When Rh6SrSbAs3 (P-6m2, No. 187) is calculated with r²SCAN, the arsenic 4s occupation number per atom is 1.6, the centroid of the occupied As 4s PDOS (EF = 0) is -12.09 eV, the arsenic 4p occupation number per atom is 3.5 and the centroid of the occupied As 4p PDOS (EF = 0) is -4.55 eV.
When BiSn4Sb3 (Pm-3m, No. 221) is calculated with r2SCAN+rVV10, the bismuth 6p occupation number per atom is 3.2, the centroid of the occupied Bi 6p PDOS (EF = 0) is -2.98 eV, the antimony 5s occupation number per atom is 1.7, the centroid of the occupied Sb 5s PDOS (EF = 0) is -9.07 eV, the antimony 5p occupation number per atom is 3.3 and the centroid of the occupied Sb 5p PDOS (EF = 0) is -2.80 eV.
When CuC2N8·H2O (C2/c, No. 15) is calculated with r²SCAN, the nitrogen 2p occupation number per atom is 3.2, the centre of gravity of the occupied N 2p states with respect to the top of the valence band is -4.43 eV, the hydrogen 1s occupation number per atom is 0.3 and the centre of gravity of the occupied H 1s states with respect to the top of the valence band is -7.28 eV.
When In3Tl3GeBr8 (R-3m, No. 166) is calculated with r2SCAN+rVV10, the germanium 4s occupation number per atom is 2.0, the centre of gravity of the occupied Ge 4s states with respect to the top of the valence band is -6.71 eV, the germanium 4p occupation number per atom is 1.6, the bromine 4p occupation number per atom is 5.3 and the centre of gravity of the occupied Br 4p states with respect to the top of the valence band is -2.66 eV.
When NbV2Pt9 (P4/mmm) is calculated with r²SCAN, the niobium 4d occupation number per atom is 4.1, the centroid of the occupied Nb 4d PDOS (EF = 0) is -4.13 eV, the vanadium 3d occupation number per atom is 3.7, the centroid of the occupied V 3d PDOS (EF = 0) is -2.09 eV, the platinum 5d occupation number per atom is 8.9 and the centroid of the occupied Pt 5d PDOS (EF = 0) is -3.94 eV.
We ran r2SCAN+rVV10 on beta-HgS and found that its mercury 5d occupation number per atom is 10, its centroid of the occupied Hg 5d PDOS (EF = 0) is -6.51 eV, its sulfur 3p occupation number per atom is 5.0 and its centroid of the occupied S 3p PDOS (EF = 0) is -2.80 eV.
When Au2CaF8 (I422, No. 97) is calculated with r²SCAN, the gold 5d occupation number per atom is 8.6, the centre of gravity of the occupied Au 5d states with respect to the top of the valence band is -2.76 eV, the fluorine 2p occupation number per atom is 5.6 and the centre of gravity of the occupied F 2p states with respect to the top of the valence band is -2.95 eV.
When Ga2AgLa3 (P4/mmm, No. 123) is calculated with r²SCAN, the gallium 4s occupation number per atom is 1.2, the centroid of the occupied Ga 4s PDOS (EF = 0) is -5.81 eV, the gallium 4p occupation number per atom is 1.9 and the centroid of the occupied Ga 4p PDOS (EF = 0) is -1.33 eV.
We ran r²SCAN on InZnAgZr (Pmmm, No. 47) and found that its indium 5s occupation number per atom is 1.3, its centroid of the occupied In 5s PDOS (EF = 0) is -5.68 eV, its indium 5p occupation number per atom is 2.6 and its centroid of the occupied In 5p PDOS (EF = 0) is -2.73 eV.
When Ti3Cu3Ga2 (Pmmm) is calculated with r²SCAN, the gallium 4p occupation number per atom is 2.7 and the centroid of the occupied Ga 4p PDOS (EF = 0) is -3.05 eV.
We ran r²SCAN on CuAg2Te2S6 (C2/m, No. 12) and found that its silver 4d occupation number per atom is 9.8, its centroid of the occupied Ag 4d PDOS (EF = 0) is -3.69 eV, its copper 3d occupation number per atom is 9.6, its centroid of the occupied Cu 3d PDOS (EF = 0) is -2.21 eV, its tellurium 5s occupation number per atom is 1.9 and its centroid of the occupied Te 5s PDOS (EF = 0) is -11.76 eV.
When Mn2Tl3LiCl9 (P-3m1, No. 164) is calculated with r2SCAN+U, the thallium 6s occupation number per atom is 2.0, the centroid of the occupied Tl 6s PDOS (EF = 0) is -3.36 eV, the thallium 6p occupation number per atom is 0.7, the manganese 3d occupation number per atom is 5.1, the centroid of the occupied Mn 3d PDOS (EF = 0) is -3.71 eV and the chlorine 3p occupation number per atom is 5.5.
When Ga6CoCa (P4/mmm, No. 123) is calculated with r²SCAN, the cobalt 3d occupation number per atom is 8.0, the centroid of the occupied Co 3d PDOS (EF = 0) is -1.33 eV, the gallium 4s occupation number per atom is 1.1, the centroid of the occupied Ga 4s PDOS (EF = 0) is -6.65 eV, the gallium 4p occupation number per atom is 2.2 and the centroid of the occupied Ga 4p PDOS (EF = 0) is -3.62 eV.
When Np(PO4)F (Pnma) is calculated with r2SCAN+U, the oxygen 2p occupation number per atom is 4.9, the centre of gravity of the occupied O 2p states with respect to the top of the valence band is -3.23 eV, the fluorine 2p occupation number per atom is 5.5 and the centre of gravity of the occupied F 2p states with respect to the top of the valence band is -3.79 eV.
We ran r2SCAN+rVV10 on Nb2SnTe4 (P21/c, No. 14) and found that its tin 5s occupation number per atom is 1.4, its centroid of the occupied Sn 5s PDOS (EF = 0) is -8.16 eV, its tin 5p occupation number per atom is 2.5, its niobium 4d occupation number per atom is 4.4, its centroid of the occupied Nb 4d PDOS (EF = 0) is -2.69 eV and its tellurium 5s occupation number per atom is 1.8.
We ran r²SCAN on Ni2Zn2Ga (C2/m) and found that its gallium 4p occupation number per atom is 3.0 and its centroid of the occupied Ga 4p PDOS (EF = 0) is -4.48 eV.